First-principles data

DFT-PBEsol gives intergranular diffusion of Mg along the Σ5 (310)[001] symmetrical tilt boundary in fcc Al (remark: the same calculation in r2SCAN missed its lab check) an E<sub>m</sub> of the substitutional Mg–Al vacancy pair along [001] of 0.75 eV, an E<sub>m</sub> of the substitutional Mg–Al vacancy pair along [1-30] of 0.92 eV, an energy barrier for Mg interstitial or interstitialcy migration along [001] of 0.88 eV and an energy barrier for Mg interstitial or interstitialcy migration along [1-30] of 1.01 eV.